Calculations on ordered Al$_{0.625}$In$_{0.25}$Ga$_{0.125}$Sb$_{0.5}$As$_{0.5}$ in #1 with PBEsol+D3(BJ) yield a calculated energy band gap of 0.22 eV. With HSE06, we obtain for intermetallic Ag$_{4}$Pt$_{5}$ in #139 a calculated energy band gap of 0.00 eV. With r2SCAN, we obtain for the (100) surface of K3VO4 in I-42m (11.1 Å film) a calculated energy band gap of 3.76 eV. In experiments on bulk Bi2MgO6 (P42/mnm), the optical gap is 1.61 eV (diffuse reflectance). With HISS+SOC, we obtain for the (001) surface plane of trirutile-type Bi$_{2}$MgO$_{6}$ (4.9 Å thick layer) a calculated energy band gap of 3.28 eV. Calculations on LuYCl$_{3}$F$_{3}$ in #42 with HSE06@PBE yield a calculated energy band gap of 6.05 eV. Calculations on intermetallic Sr$_{2}$Cu in #12 with r2SCAN+D3(BJ)-ATM yield a calculated energy band gap of 0.00 eV. With HISS, we obtain for the (010) surface of NiGeP3 in Cc (5.3 Å film) a calculated energy band gap of 0.00 eV. With EV93, we obtain for intermetallic ZrTi$_{2}$Nb$_{6}$ in #12 a calculated energy band gap of 0.00 eV. Calculations on copper gold bismuth telluride (CuAuBi$_{2}$Te$_{6}$) in #8 with HSE06 yield a calculated energy band gap of 0.63 eV. Calculations on intermetallic Nb$_{2}$Co$_{3}$Ag in #40 with HSE06 yield a calculated energy band gap of 0.00 eV. With rMS-RPBEl, we obtain for the (101) surface plane of hafnium palladium hydride (Hf$_{2}$PdH$_{2}$) in #139 (9.2 Å thick layer) a calculated energy band gap of 0.00 eV. Calculations on intermetallic TaAgPt$_{3}$ in #8 with PBEsol yield a calculated energy band gap of 0.00 eV. With HSE03, we obtain for intermetallic Sr$_{2}$LaRh in #160 a calculated energy band gap of 0.00 eV. With WC, we obtain for Cd3S2Se in C2/c a calculated energy band gap of 0.00 eV. Calculations on a (001)-oriented slab of intermetallic BaCaSn (about 10 Å thick, with palladium in place of the outermost barium) with HSE06 yield a calculated energy band gap of 0.00 eV. Calculations on Ni$_{3}$PdTi$_{2}$ZrP$_{4}$ in #6 with HSE06 yield a calculated energy band gap of 0.00 eV. Calculations on Cs2NiBi2 in Cmcm with HSE06 yield a calculated energy band gap of 0.95 eV. Calculations on the (010) surface plane of rubidium oxide (RbO$_{2}$) in #15 (6.8 Å thick layer) with HSE06 yield a calculated energy band gap of 0.00 eV. Calculations on the (11-20) surface of LaHfGe3 in P63/mmc (12.8 Å film) with HSE06 yield a calculated energy band gap of 0.00 eV. Calculations on sodium silver chloride (Na$_{2}$AgCl$_{3}$) in #12 with HSE06 yield a calculated energy band gap of 4.01 eV. With HISS, we obtain for CuSiAsS in R3m a calculated energy band gap of 1.37 eV. With HSE06, we obtain for the (100) surface plane of intermetallic CoNi in #62 (8.5 Å thick layer) a calculated energy band gap of 0.00 eV. With HSE06, we obtain for the (100) surface of TiMnO4 in I-4m2 (5.6 Å film) a calculated energy band gap of 1.77 eV. With PBEsol, we obtain for the (10$\bar{1}$0) surface plane of yttrium palladium silicide (YPd$_{2}$Si) in #194 (7.3 Å thick layer) a calculated energy band gap of 0.00 eV.